First-principles data

[r²SCAN, of the electrons alone] TcSeS (F-43m): refractive index (RI) = 4.151, optical birefringence = 0.000
[PBEsol, of the electrons alone, at long wavelengths] NaN3 (I4/mcm): refractive index (RI) = 1.689, optical birefringence = 0.317; vs experiment: NaN3 (R-3m): refractive index 1.52 (along c), size of the birefringence 0.36 (at 589 nm)
[r²SCAN, of the electrons alone, at long wavelengths] SrSiF6 (R-3, No. 148): refractive index (RI) = 1.393, optical birefringence = 0.004
[r²SCAN, of the electrons alone, at long wavelengths] ordered Na1.5Li2.5SiO4 (Cc, No. 9): refractive index (RI) = 1.570, optical birefringence = 0.006
[r²SCAN, of the electrons alone, at long wavelengths] Sr7W4O19 (C2, No. 5): refractive index (RI) = 2.058, optical birefringence = 0.077
[r²SCAN, of the electrons alone, at long wavelengths] AgRhS2 (R3m, No. 160): refractive index (RI) = 3.809, optical birefringence = 0.173
[r²SCAN, of the electrons alone, at long wavelengths] MgZn2P2 (P-3m1, No. 164): refractive index (RI) = 3.255, optical birefringence = 0.035
[r²SCAN, of the electrons alone, at long wavelengths] Ag3In(CN)6 (P-31m, No. 162): refractive index (RI) = 1.748, optical birefringence = 0.008
[r²SCAN, of the electrons alone, at long wavelengths] BiCuO2 (P21/m, No. 11): refractive index (RI) = 2.537, optical birefringence = 0.301
[r²SCAN, of the electrons alone, at long wavelengths] NaBiCl4 (P-1, No. 2): refractive index (RI) = 1.905, optical birefringence = 0.176
[r²SCAN, of the electrons alone, at long wavelengths] KBaP (P-62m): refractive index (RI) = 2.637, optical birefringence = 0.044
[r²SCAN, of the electrons alone, at long wavelengths] BaTa2O6 (P4/mmm, No. 123): refractive index (RI) = 2.218, optical birefringence = 0.030
[r²SCAN, of the electrons alone, at long wavelengths] Na2MgSiS4 (I-4, No. 82): refractive index (RI) = 1.909, optical birefringence = 0.002
[r²SCAN, of the electrons alone, at long wavelengths] Na5(HPO4)(PO4) (Pmn21): refractive index (RI) = 1.463, optical birefringence = 0.023
[r²SCAN, of the electrons alone, at long wavelengths] Ca2PdTiO6 (P21/m, No. 11): refractive index (RI) = 2.950, optical birefringence = 0.265
[r²SCAN, of the electrons alone, at long wavelengths] LiRaCl3 (P4/mbm, No. 127): refractive index (RI) = 1.769, optical birefringence = 0.012
[r²SCAN, of the electrons alone, at long wavelengths] Na4Sn3O8 (P4132, No. 213): refractive index (RI) = 1.773, optical birefringence = 0.000
[r²SCAN, of the electrons alone, at long wavelengths] NaAgAs2S4 (P1, No. 1): refractive index (RI) = 2.846, optical birefringence = 0.918
[r²SCAN, of the electrons alone, at long wavelengths] RbN3 (C2/m): refractive index (RI) = 1.566, optical birefringence = 0.376
[r²SCAN, of the electrons alone, at long wavelengths] TlAgTe (Pnma, No. 62): refractive index (RI) = 3.839, optical birefringence = 0.304
[r²SCAN, of the electrons alone, at long wavelengths] Na3ScBr6 (P21/c, No. 14): refractive index (RI) = 1.795, optical birefringence = 0.019
[r²SCAN, of the electrons alone, at long wavelengths] SrZnO2 (Pnma, No. 62): refractive index (RI) = 1.970, optical birefringence = 0.049
[PBEsol, of the electrons alone, at long wavelengths] Cs2LiTlF6 (Fm-3m, No. 225): refractive index (RI) = 1.633, optical birefringence = 0.000
[r²SCAN, of the electrons alone, at long wavelengths] YPaPoO6 (Cmcm): refractive index (RI) = 2.410, optical birefringence = 0.047
[r²SCAN, of the electrons alone, at long wavelengths] PtSi2As2 (Pmmn, No. 59): refractive index (RI) = 3.606, optical birefringence = 0.575
[r²SCAN, of the electrons alone, at long wavelengths] Sr2ZrO4 (Pbca, No. 61): refractive index (RI) = 1.960, optical birefringence = 0.018
[r²SCAN, of the electrons alone, at long wavelengths] TlBiO2 (C2/c, No. 15): refractive index (RI) = 2.290, optical birefringence = 0.189
[r²SCAN, of the electrons alone, at long wavelengths] NaVO3 (R3c, No. 161): refractive index (RI) = 2.259, optical birefringence = 0.326; vs experiment: NaVO3 (β, metamunirite, Pnma): refractive index 1.78 (at 589 nm, least principal value)
[r²SCAN, of the electrons alone, at long wavelengths] Nd2Ti2O7 (P21/c, No. 14): refractive index (RI) = 2.276, optical birefringence = 0.110
[r²SCAN, of the electrons alone, at long wavelengths] Cs2Pb2Si4O11 (C2/m, No. 12): refractive index (RI) = 1.683, optical birefringence = 0.052
[r²SCAN, of the electrons alone, at long wavelengths] monoclinic Sr2ScSbO6: refractive index (RI) = 1.975, optical birefringence = 0.009
[r²SCAN, of the electrons alone] LiBF4 (Cmcm, No. 63): refractive index (RI) = 1.348, optical birefringence = 0.005